{"formula": "a-In-Zn-O (In:Zn = 5:1) containing an H_i defect", "case": "174-atom sample no. 4", "xc": "HSE06 (relaxed in HSE06) + transition-state theory with r2SCAN prefactors", "remark": "a learned potential made the glass; the activation energy is too high, to judge by measurements", "log10 of the defect diffusion coefficient in cm²/s for charge state +1 at 100 °C": -19.0, "log10 of the defect diffusion coefficient in cm²/s for charge state +1 at 200 °C": -15.5}
{"formula": "zinc monoxide", "case": "Cu_Zn–S_O pair, charge +2, spin 1/2, about C1 symmetry, nucleus: Cu with 2 O at 1.82 Å, 1 S at 2.18 Å and 2 Zn at 2.59 to 2.72 Å, part of the defect and with the most spin", "xc": "HSE06", "remark": "transition-metal guests' couplings missed their lab check; much of the isotropic part may be the PAW potential's error; the orbital term is left out, and may be large", "isotropic hyperfine coupling constant a_iso for ⁶³Cu [MHz]": -95.8}
{"formula": "non-crystalline Al2O3 with F, in reconstructed form", "case": "one impact of a neutral 25 eV Ar atom, incident along the normal, on a line that passes 0.41 Å from Al 1.6 Å below the top and 1.94 Å from O 0.8 Å below the top, slab at 0 K, depths below the host's highest atom, negative above it", "xc": "r2SCAN molecular dynamics", "remark": "one trajectory, not a mean; a learned potential made the glass", "potential energy change at 55.7 fs [eV]": 12.27, "potential energy change at 80.2 fs [eV]": 13.05, "potential energy change at 103.1 fs [eV]": 14.06, "potential energy change at 126.6 fs [eV]": 12.66, "potential energy change at 174.5 fs [eV]": 11.02, "potential energy change at 198.5 fs [eV]": 10.07}
{"formula": "TaSi2", "sg": "P6222", "case": "free-standing 0.78 nm thick (10-11) film, 20 atomic layers, both faces Si-terminated and cut 0.67 Å above the next Si layer, 300 K, current along [1-210]", "xc": "PBEsol + non-self-consistent spin-orbit coupling on rescaled r2SCAN geometries", "remark": "not checked against measurements", "G_ball/W [G₀/nm]": 1.73, "area-normalized ballistic conductance [×10¹⁵ S/m²]": 0.173, "ballistic conductance per area normalized to the bulk value": 0.465, "bulk-normalized conductivity (CRTA, same τ as bulk)": 0.181}
{"formula": "Al–P bond cleavage in Al(OH)2(H2O)-PH2 (a cluster model of AlP) by HCl in aqueous solution", "case": "3 further explicit waters, etchant at 1 mol/L, its parts already together, a path on which the metal first binds the new group", "xc": "LC-ωPBE-D3(BJ)/SMD//B3LYP-D4", "remark": "this method missed its lab check; includes the metal's uptake of water; the metal may hold too few waters", "ΔG of the reactant complex vs. separated reactants (25 °C) [kJ/mol]": -27.1, "Gibbs energy of activation Δ‡G for TS1 measured from the isolated reactants (formation of the Al-Cl bond, 25 °C) [kJ/mol]": -5.4, "ΔG for forming the first intermediate, with the bond unbroken and a new non-water ligand on the metal, from the separate reactants at 25 °C [kJ/mol]": -34.5, "ΔG of TS2 vs. separated reactants (H transfer, 25 °C) [kJ/mol]": 4.1, "Gibbs free energy of the second intermediate (bond intact, new non-water ligand on the metal) relative to the separated reactants at 25 °C [kJ/mol]": -74.6, "Gibbs energy ΔG of the post-reactive complex relative to the reactants at infinite separation (25 °C) [kJ/mol]": -99.3}
{"formula": "N-adatom-decorated InN(0001)-(2×2) covered with H apart from the reacting site", "case": "reaction SiH3* + H* → SiH4(g) (recombinative desorption) at an adatom and the nearest rest atom (N-SiH3 and In-H), 1.30 nm² cell", "xc": "r2SCAN+rVV10", "remark": "the reference surface relaxed to a lower form", "Bader charge of reacting In (TS) [e]": 1.46, "Bader charge of reacting N (TS) [e]": -1.31, "Bader charge of reacting H (TS) [e]": -0.72, "Bader charge of reacting Si (TS) [e]": 2.76}
{"formula": "amorphous phase of In-Ga-Zn-O with 2:1:3 cation stoichiometry", "case": "Zn atom (bonded to 4 O; 3.90 Å from the defect) at interstitial H (charge -1; as H on metal; nearest metals Ga at 1.6 Å, In at 1.9 Å, Zn at 2.7 Å, Zn at 3.0 Å and Ga at 3.2 Å)", "xc": "HSE06 on r2SCAN geometries", "remark": "such values missed their lab check; a learned potential made the glass; usually not the lowest form at this charge", "C_Q (e²qQ/h) of ⁶⁷Zn [MHz]": -20.9}
{"formula": "C", "sg": "Fd-3m", "case": "Mg on C's site next to O on C's site, charge +2, spin 1, about C3v symmetry, nucleus: C with 4 C at 1.53 to 1.54 Å, 3.71 Å from the atom with the most spin, mean of 6 alike", "xc": "r2SCAN on HSE06 geometries", "local spin population from Voronoi analysis [electrons]": 0.011}
{"formula": "Zr2Al2O7 in the amorphous state", "case": "one Kr atom, at one cell's bottleneck, centred 1.89 Å from the nearest atom of the undisturbed glass, closest contact Kr to O 2.47 Å, at the transition state", "xc": "r2SCAN+rVV10", "remark": "a learned potential made the glass; bonds of the glass change; a lower path may be missing", "Bader charge on Kr [e]": -0.04, "max. glass-atom displacement [angstrom]": 1.24, "glass strain energy [eV]": 3.51, "residual E_strain (gas removed) [eV]": 0.81}
{"formula": "an adatom of Au on free-standing monolayer BiOCl", "xc": "dielectric-dependent range-separated hybrid r2SCAN", "remark": "the same atoms are lower as another defect; such values missed their lab check", "ε(+/-) − Ev [eV]": 3.66, "Ec − ε(+/-) [eV]": 1.28, "(+1/-1) charge transition level relative to the vacuum level [eV]": -5.15}
{"formula": "bare Ta(110) surface", "case": "C atom (in CH3; bonded to 3 H, and to 3 Ta of the surface; one of 2 alike) of reacted GaMe3 (split into CH3Ga (on Ta) and 2 × CH3 (on Ta)), coverage 0.81 per nm²", "xc": "r2SCAN ΔSCF on r2SCAN+rVV10 geometries", "remark": "not checked against measurements; other products may be lower", "ΔBE(C 1s) vs. C bonded to 3 H and Ga in GaMe3(g) (adsorbate-free surface work function added) [eV]": -0.42, "initial-state part of the C 1s shift (relative to C bonded to 3 H and Ga in gaseous GaMe3, after adding the adsorbate-free surface's work function) [eV]": 2.55, "final-state (screening) part of the C 1s shift (relative to C bonded to 3 H and Ga in gaseous GaMe3, after adding the adsorbate-free surface's work function) [eV]": -2.97}
{"formula": "the gas-phase ligand exchange SiF3CH2CH3 + Zn(C2H5)2 → SiF2(CH2CH3)2 + Zn(C2H5)F", "xc": "r2SCAN-D4//ωB97X-D3(BJ)", "remark": "not checked against measurements", "ΔH‡(298 K) relative to separated reactants on the singlet surface [kJ/mol]": 93.3}
{"formula": "otherwise saturated H/Si(001)-(2×1) surface", "case": "reaction Si(SiH3)4(g) → Si(SiH3)3* + SiH3* (dissociative adsorption) at the two atoms of one dimer (bare Si and bare Si), 2.36 nm² cell", "xc": "HSE06-D3(BJ)//r2SCAN+rVV10 with a ωB97M-V cluster correction", "remark": "r2SCAN+rVV10 missed its lab check on barriers", "energy barrier relative to the adsorbed reactants [eV]": 0.85, "energy of the activated complex with the isolated reactants taken as zero [eV]": 0.06, "reverse activation barrier Ea,r [eV]": 3.17, "effective barrier (largest climb from any state to a later one along the reaction path) [eV]": 0.85}
{"formula": "(001)-oriented anatase TiO2/SiO2 superlattice", "case": "2 and 1 cation planes in turn, stress-free, space group C2/c", "xc": "PBEsol", "remark": "not checked against measurements", "calculated energy band gap [eV]": 2.17}
{"formula": "aqueous-phase Si–F scission of Si(OH)3-F by the OH⁻ ion", "case": "6 further explicit waters, etchant at 1 mol/L, associative path", "xc": "ωB97M-V/SMD//B3LYP-D4", "remark": "this method missed its lab check", "ΔG‡(25 °C, largest rise from reactants or any earlier minimum) [kJ/mol]": 58.7, "log10 of the Eyring rate constant per bond (s⁻¹) at 25 °C and 1 M etchant": 2.5, "decimal logarithm of the second-order Eyring rate coefficient per bond in dm³ mol⁻¹ s⁻¹ at 25 °C and infinite dilution": 8.2}
{"formula": "amorphous Ga-Zn oxide (Ga:Zn = 2:1)", "case": "O atom (bonded to 2 Ga and 1 Zn; 2.38 Å from the defect) at interstitial H (charge -1; as H on metal; nearest metals Ga at 1.6 Å, Zn at 2.1 Å, Ga at 2.3 Å, Ga at 2.9 Å and Ga at 3.1 Å)", "xc": "r2SCAN", "remark": "not checked against measurements; a learned potential made the glass; usually not the lowest form at this charge; includes a lasting rearrangement of the glass; without the cell's charged background, about 0.2 eV higher per unit of positive charge; with the core hole its sign may differ", "O 1s binding energy shift in the initial-state approximation, relative to the O mean in the pristine film [eV]": -0.53, "change in the atom's initial-state O 1s binding energy on introducing the defect [eV]": -0.28}